DFT results

Within optB88-vdW, orthorhombic MoPtAl (Cmmm) (remark: doubtful: it includes the strain energy of another functional's geometry) is found to have a ΔH_f of -0.41 eV per atom.
Rb2PbHfSe4 (P2/m) was studied in LDA (remark: doubtful: it includes the strain energy of another functional's geometry), where its ΔH_f equals -1.13 eV per atom.
orthorhombic Ag3Sn5 (Pmmm) was studied in PET-MAD-S 1.6 (machine-learned potential), where its ΔH_f equals 0.18 eV per atom.
tetragonal Sr3PbS4 (P4/mmm) was studied in r²SCAN, where its ΔH_f equals -2.02 eV per atom.
Within PET-OMAD-S (machine-learned potential), MgCd2Hg2Te5 (C2/m) is found to have a ΔH_f of -0.28 eV per atom.
Within PET-OMAD-S (machine-learned potential), tetragonal Al5As4P (I-4) is found to have a ΔH_f of -0.46 eV per atom.
triclinic C16H22Br6F2N2Sn (P-1) was studied in rev-vdW-DF2, where its ΔH_f equals -0.32 eV per atom.
rhombohedral CaTlInPbCl6 (R3) was studied in PET-OMat-S (machine-learned potential), where its ΔH_f equals -1.61 eV per atom.
Within WC, Cd2Sn2SeS3 (I4/mmm) (remark: doubtful: it includes the strain energy of another functional's geometry) is found to have a ΔH_f of -0.52 eV per atom.
PbSe3 (P21/m) was studied in LDA (remark: doubtful: it includes the strain energy of another functional's geometry), where its ΔH_f equals -0.14 eV per atom.
Within PBEsol, cubic Ba4Al6O12Se (I-43m) is found to have a ΔH_f of -3.00 eV per atom.
Within TPSS, Ca3SrTa2O9 (P-3m1) (remark: doubtful: it includes the strain energy of another functional's geometry) is found to have a ΔH_f of -2.91 eV per atom.